- InGaAl₂P₄ (Pmm2, no. 25), Si-for-Ga substitution, substitution level 1/4: hybrid DFT (HSE06) theoretical widest DOS gap near the Fermi level EF 2.051 eV, theoretical gap between the highest occupied and lowest unoccupied levels 0.000 eV
- Ge₂Mg₂Se₂STe (Cm, no. 8): hybrid DFT (HSE06) volume 22.7 Å3/atom
- CaNi₂P₂O₈ (R3̄, no. 148): DFT-PBEsol highest spin magnetic moment among all atomic sites 1.569 Bohr magnetons
- Ba8AuIn2 (C2/m), (001) surface, 22.7 Å film: GAM (remark: doubtful: the cells may differ in a second way, such as a distortion that only some of them made, so their differences needn't come from the stated change) E_vac − EF 2.27 eV
- Sc₃AuAl₂, (110) film, approximately 10 Å thick: HISS+SOC (remark: doubtful: this k-mesh is coarse for a metal) E_vac − EF 3.72 eV
- Sc₂Zn₃Al (101̄0) surface (P6₃/mmc, no. 194), 9.1 Å thick layer: rev-vdW-DF2 E_vac − EF 3.67 eV
- VNi₅ (Cmmm, no. 65), neutral vanadium vacancy, 36-site supercell: hybrid DFT (HSE06) D(E) averaged from about 0.4 eV below to about 0.4 eV above EF 0.711 states/eV per atom
- Sc₂MnRh₃ (100) surface (Cmmm, no. 65), 4.4 Å thick layer: PBEsol+DMFT largest long-lived d-shell local moment in the paramagnetic state 4.124 Bohr magnetons, largest unscreened (instantaneous) d-shell local moment 4.200 Bohr magnetons
- Mg₃Y₂Au₄ (101̄0) surface (P3̄m1, no. 164), 4.1 Å thick layer: hybrid DFT (HSE06) theoretical energy band gap 0.00 eV
- CsYbI₃ (001) surface (Pnma, no. 62), 4.2 Å thick layer: HSEsol (remark: 4f levels left out) theoretical minimum direct band gap 4.071 eV
- Ta2Co2Al (P4/mbm), (100) surface, 10.2 Å film: AM05 E_vac − EF 3.75 eV
- Mo₄C₃Si (Pmm2, no. 25): DFT-PBEsol D(E) averaged from about 0.4 eV below to about 0.4 eV above EF 0.365 states/eV per atom